Calculated properties

A Mn atom occupying a Ti lattice site (Mn_Ti) (next to 5 C and 1 N) in C1 N1 Nb1 Ti1 (C2/m, #12) (1/12 substitution) was studied in r2SCAN, where its cell length a equals 9.765 Å, its cell length b equals 4.362 Å, its lattice parameter c equals 8.770 Å, its mean distance between the dopant and its 6 nearest neighbours equals 2.198 Å and its atomic volume change ΔΩ/Ω0 equals -0.043 %.
Within HSE12, Ge1 Mn1 Sr1(100) (P4/nmm, #129) (t_film = 6.0 Å) (remark: doubtful: it includes the strain energy of another functional's geometry) is found to have a surface energy σ of 1.2 J/m^2.
Within PET-OMat-S (machine-learned potential), Sr2GaGeN (P21/m) is found to have a formation enthalpy of -0.7 eV per atom.
A Hf atom occupying a Zr lattice site (Hf_Zr) (18-fold site) in Ru12 Si7 Zr2 (P-6, #174) (1/4 substitution) was studied in vdW-DF3-opt2 (remark: doubtful: it includes the strain energy of another functional's geometry), where its energy of substitution equals 0.3 eV.
Within r2SCAN, Cd5 S8 Zn3 (Cm, #8) is found to have a calculated band gap of 1.9 eV.
Within PBEsol+D3, a neutral Sb monovacancy (V_Sb) (site 3 of 3) in Al3 In1 P1 Sb3 (Pmm2, #25) (32-atom supercell, elemental reference states) (remark: doubtful: it includes the strain energy of another functional's geometry) is found to have a formation energy E_f of 3.6 eV.
A neutral O vacancy (next to 1 Sn and 3 Zn) in Zn4SnGeO8 (C2/m) (28-atom cell, from the pure elements) was studied in BLYP (remark: doubtful: it includes the strain energy of another functional's geometry), where its formation energy E_f equals 3.1 eV.
A neutral S monovacancy (V_S) (site 1 of 2) in Cd1 S1 (P6_3mc, #186) (periodic cell with 32 atoms) was studied in LMBJ, where its calculated largest Eg near the Fermi energy equals 1.938 eV and its calculated HOMO-LUMO energy gap ΔEHL equals 1.938 eV. Experiment gives undoped Cd1 S1 (sphalerite, F-43m) a band gap of 2.4 eV.
Ag7 Pd2 (P-31m, #162) was studied in EAM (force field), where its volume per atom equals 16 Å³ per atom.
Ru5 Y1 Zr4(110) (P4/mmm, #123) (t_film = 9.2 Å) was studied in r²SCAN+rVV10, where its DOS within ~0.2 eV of EF equals 0.852 states/eV per atom.
Within OFR2, a Sn atom occupying a Hg lattice site (Sn_Hg) in Ag3 Hg1 (Pm-3m, #221) (1/8 substitution) is found to have a DOS within ~0.4 eV of EF of 0.274 states/eV per atom.
A neutral Al monovacancy (V_Al) (site 4 of 5) in Al5 As2 P1 Sb2 (R3m, #160) (periodic cell with 70 atoms) was studied in HSE06 (remark: doubtful), where its total spin moment ms of the cell equals 1 μB.
Within OFR2, Sb substituting for As (site 2 of 3) in In6NAs5 (Cm) (1 in 15) is found to have a calculated HOMO-LUMO energy gap ΔEHL of 0.000 eV.
Within r²SCAN+rVV10, a Ni atom occupying a Fe lattice site (Ni_Fe) in Fe1 O3 Rb3 (C2/m, #12) (1/4 substitution) (remark: doubtful: it includes the strain energy of another functional's geometry) is found to have an energy of substitution of 1.9 eV.
The (010) surface of MnPt2Zn8 (Immm) (10.5 Å film) was studied in r²SCAN+rVV10 (remark: not the ground state), where its surface energy σ equals 1.2 J/m^2.
Cu4Al (I4/m) was studied in HSE06, where its calculated band gap equals 0.0 eV.
The (11-20) surface of MgAgCl3 (R-3) (6.5 Å film) was studied in PBEsol, where its valence band maximum below the vacuum level equals 6.9 eV.
Within PET-OMat-S (machine-learned potential), Fe1 Ru1 Sc1 Ta1 (F-43m, #216) is found to have a lowest zone-centre optic mode frequency (negative when imaginary) of 160.2 cm-1.
Within PET-OMat-S (machine-learned potential), a neutral Mn monovacancy (V_Mn) in Au5 Mn1 Zn2 (Pbam, #55) (32-atom supercell, elemental reference states) is found to have a formation energy E_f of 0.3 eV.
A neutral S monovacancy (V_S) (site 2 of 3) in Ba1 Ga1 S4 Sb1 (P2_1/m, #11) (28-atom supercell, elemental reference states) was studied in HSE06 (remark: doubtful: it includes the strain energy of another functional's geometry), where its formation energy E_f equals 1.8 eV.
Within optB86b-vdW, Ba1 N4 W1 Zr1(110) (P2_1/m, #11) (t_film = 8.0 Å) (remark: doubtful: it includes the strain energy of another functional's geometry) is found to have a surface energy σ of 1.0 J/m^2.
Within SG4, Ga2 La1 Ni2 Sc1(11-20) (P-3m1, #164) (t_film = 8.5 Å) is found to have an electron work function of 3.6 eV.
The (110) surface of La3Ag4Sn2Ge2 (C2/m) (6.5 Å film) was studied in HSEsol, where its calculated band gap equals 0.0 eV.
A 2D sheet of Ta1 Te2 (P-6m2, #187) (1-layer slab) was studied in HSE06+D3(BJ), where its electron work function equals 5.0 eV.